| crystal | symmetry | method | result |
|---|---|---|---|
| Zr$_{2}$TiC$_{3}$ | No. 164 | r²SCAN | shortest Ti–C bond length 2.24 Å; shortest Zr–C bond length 2.33 Å |
| Ce$_{2}$NpO$_{6}$ | No. 164 | r²SCAN | shortest Np–O bond length 2.34 Å; shortest Ce–O bond length 2.35 Å |
| NbV$_{3}$W$_{4}$ | No. 123 | r²SCAN | shortest V–W bond length 2.67 Å; shortest Nb–W bond length 2.71 Å |
| RhIrPt$_{2}$ | No. 99 | r²SCAN | shortest Rh–Ir bond length 2.64 Å; shortest Pt–Pt bond length 2.74 Å |
| MgIr$_{4}$B$_{4}$ | No. 137 | r²SCAN | shortest B–B bond length 1.90 Å; shortest Ir–B bond length 2.18 Å; shortest Mg–Ir bond length 2.80 Å |
| RbTlIBr | P4/mmm | r2SCAN+rVV10 | shortest Rb–Br bond length 3.44 Å; shortest Tl–I bond length 3.44 Å |
| Cl6Na2U | P42/mnm, #136 | r2SCAN+U | shortest U–Cl bond length 2.64 Å; shortest Na–Cl bond length 2.79 Å |
| CrV2Te6 | C2/m | r2SCAN+rVV10 | shortest V–Te bond length 2.67 Å; shortest Cr–Te bond length 2.69 Å |
| Rb3CeNd2Se6 | C2/m | r2SCAN+rVV10 | shortest Nd–Se bond length 2.98 Å; shortest Ce–Se bond length 2.99 Å; shortest Rb–Se bond length 3.43 Å |
| Ti$_{3}$V$_{3}$Pt$_{2}$ | No. 25 | r²SCAN | shortest Ti–V bond length 2.42 Å; shortest V–V bond length 2.43 Å; shortest Ti–Ti bond length 2.44 Å; shortest Ti–Pt bond length 2.72 Å |
| RbFeCoAs$_{2}$ | No. 119 | r²SCAN | shortest Co–As bond length 2.37 Å; shortest Fe–As bond length 2.37 Å; shortest Rb–As bond length 3.57 Å |
| Cd3(TeO3)2Cl2 | C2/m | r2SCAN+rVV10 | shortest Te–O bond length 1.85 Å; shortest Cd–O bond length 2.22 Å; shortest Cd–Cl bond length 2.63 Å |
| MnB$_{2}$ | No. 59 | r²SCAN | shortest B–B bond length 1.76 Å; shortest Mn–B bond length 2.11 Å |
| LuSCl | No. 59 | r2SCAN+rVV10 | shortest Lu–Cl bond length 2.60 Å; shortest Lu–S bond length 2.65 Å |
| K$_{2}$C$_{3}$O$_{5}$N$_{4}$ | No. 14 | r²SCAN | shortest C–O bond length 1.25 Å; shortest O–N bond length 1.25 Å; shortest N–N bond length 1.31 Å; shortest C–N bond length 1.36 Å; shortest K–O bond length 2.74 Å |
| Ba$_{2}$Pd$_{5}$B$_{4}$ | No. 12 | r²SCAN | shortest B–B bond length 1.65 Å; shortest Pd–B bond length 2.18 Å; shortest Ba–B bond length 3.19 Å |
| Mg3CuGa3 | C2/m | r²SCAN | shortest Cu–Ga bond length 2.40 Å; shortest Ga–Ga bond length 2.51 Å; shortest Mg–Ga bond length 2.73 Å; shortest Mg–Cu bond length 2.83 Å |
| Sr2RhPt3Si4 | P-4m2 | r²SCAN | shortest Pt–Si bond length 2.45 Å; shortest Rh–Si bond length 2.47 Å; shortest Sr–Pt bond length 3.22 Å |
| Na5NbS4Cl2 | Amm2 | r2SCAN+rVV10 | shortest Nb–S bond length 2.28 Å; shortest Na–Cl bond length 2.62 Å |
| CePd2Ge2 | I4/mmm | r²SCAN | shortest Ge–Ge bond length 2.47 Å; shortest Pd–Ge bond length 2.52 Å; shortest Ce–Ge bond length 3.31 Å |
| Sr$_{3}$Rh$_{3}$Si$_{2}$ | No. 62 | r²SCAN | shortest Rh–Si bond length 2.40 Å; shortest Sr–Rh bond length 2.83 Å |
| BaSr$_{6}$Mg$_{2}$ | No. 12 | r²SCAN | shortest Sr–Mg bond length 3.62 Å; shortest Ba–Mg bond length 3.92 Å |
| TiPd8Ge2 | C2/m | r²SCAN | shortest Pd–Ge bond length 2.43 Å; shortest Ti–Pd bond length 2.64 Å |
| Au$_{3}$In$_{4}$ | No. 12 | r²SCAN | shortest Au–In bond length 2.76 Å; shortest Au–Au bond length 2.77 Å |
| LaPt2Ge2 | P21/c | r²SCAN | shortest Pt–Ge bond length 2.49 Å; shortest La–Pt bond length 3.19 Å |
| Ba$_{2}$H$_{3}$F | No. 26 | r²SCAN | shortest Ba–H bond length 2.58 Å; shortest Ba–F bond length 2.71 Å |
| C$_{2}$H$_{14}$Cl$_{2}$CuN$_{10}$O$_{14}$ | No. 2 | r2SCAN+rVV10 | shortest H–O bond length 0.97 Å; shortest N–H bond length 1.01 Å; shortest N–O bond length 1.23 Å; shortest C–N bond length 1.32 Å; shortest N–N bond length 1.35 Å; shortest Cl–O bond length 1.44 Å |
| Sr$_{3}$In$_{8}$ | No. 71 | r²SCAN | shortest In–In bond length 2.78 Å; shortest Sr–In bond length 3.64 Å |
| SrPt$_{2}$Ga$_{4}$ | No. 62 | r²SCAN | shortest Pt–Ga bond length 2.53 Å; shortest Sr–Ga bond length 3.07 Å |
| HfGeSe$_{6}$ | No. 12 | r2SCAN+rVV10 | shortest Se–Se bond length 2.40 Å; shortest Ge–Se bond length 2.49 Å; shortest Hf–Se bond length 2.68 Å |
| Ta$_{2}$NbTe$_{2}$S$_{4}$ | No. 156 | r2SCAN+rVV10 | shortest Ta–S bond length 2.48 Å; shortest Nb–Te bond length 2.79 Å |
| La$_{3}$YPt$_{4}$ | No. 2 | r²SCAN | shortest Pt–Pt bond length 2.95 Å; shortest Y–Pt bond length 2.95 Å; shortest La–Pt bond length 3.00 Å |